Calculated properties

## Zr4ScN5 in I4/m, tetragonal
r2SCAN meta-GGA results
bulk modulus: 255 GPa

## Ru3LuB2 in P6/mmm, hexagonal
DFT (PBEsol) results
bulk modulus: 248 GPa

## Ti4CN3 in I4/mmm, tetragonal
r2SCAN meta-GGA results
bulk modulus: 287 GPa

## zircon-type ErAsO4
r2SCAN meta-GGA results
bulk modulus: 148 GPa

## nickel hexacyanoplatinate in Fm-3m, cubic
r2SCAN meta-GGA results
bulk modulus: 63 GPa

## Cd2Cs2Te2S in C2/m, monoclinic
r2SCAN+rVV10 results
bulk modulus: 21 GPa

## PdZn15O16 in P1, triclinic
r2SCAN meta-GGA results
bulk modulus: 143 GPa

## RuCd7Ag16Si8O32 in P1, triclinic
r2SCAN meta-GGA results
bulk modulus: 81 GPa

## Sn6GeO8 in F-43m, cubic
r2SCAN meta-GGA results
bulk modulus: 38 GPa

## RbNbOI4 in C2
r2SCAN meta-GGA results
bulk modulus: 9 GPa

## Rh2Sr3Sb3 in Cmcm, orthorhombic
r2SCAN+rVV10 results
bulk modulus: 59 GPa

## InNi2La2 in Pbam, orthorhombic
r2SCAN meta-GGA results
bulk modulus: 66 GPa

## Al5Cu7Mg in Imm2, orthorhombic
r2SCAN meta-GGA results
bulk modulus: 122 GPa

## Sc2Se2S in C2/m
r2SCAN+rVV10 results
bulk modulus: 58 GPa

## Sr3Sb2Te2S4 in R-3m, rhombohedral
r2SCAN meta-GGA results
bulk modulus: 29 GPa

## GdBrF2 in R-3m, rhombohedral
r2SCAN meta-GGA results
bulk modulus: 32 GPa

## ThNb2O7 in Cmcm
r2SCAN meta-GGA results
bulk modulus: 190 GPa

## stannite-type HgCu2SiTe4
DFT (PBEsol) results
bulk modulus: 57 GPa

## GaZr4C2 in Cmcm, orthorhombic
r2SCAN+rVV10 results
bulk modulus: 162 GPa

## ZnPtHf in Cmcm, orthorhombic
r2SCAN meta-GGA results
bulk modulus: 172 GPa

## In3Ag8 in P21/m, monoclinic
r2SCAN meta-GGA results
bulk modulus: 90 GPa

## ScMg6LiO8 in P4/mmm, tetragonal
r2SCAN meta-GGA results
bulk modulus: 164 GPa

## Ru16Si15Sb in Fm-3m, cubic
r2SCAN meta-GGA results
bulk modulus: 269 GPa

## CuC2O2N4H in P212121
r2SCAN+rVV10 results
bulk modulus: 27 GPa

## GaCo2Mn2Ge in Pmc21, orthorhombic
r2SCAN meta-GGA results
bulk modulus: 130 GPa

## In2SbP in I-42d, tetragonal
r2SCAN+rVV10 results
bulk modulus: 57 GPa

## Ag2In2TeSe3 in C2
r2SCAN+rVV10 results
bulk modulus: 51 GPa

## RuHoGe in Pnma, orthorhombic
r2SCAN meta-GGA results
bulk modulus: 136 GPa

## Ba4BiS2 in Cmcm
DFT-LDA results
bulk modulus: 34 GPa

## Au8Ta in I4/mmm, tetragonal
r2SCAN meta-GGA results
bulk modulus: 159 GPa

## D019 InNi3
r2SCAN+rVV10 results
bulk modulus: 175 GPa

## CuAg2GeSe4 in I-42m, tetragonal
r2SCAN+rVV10 results
bulk modulus: 63 GPa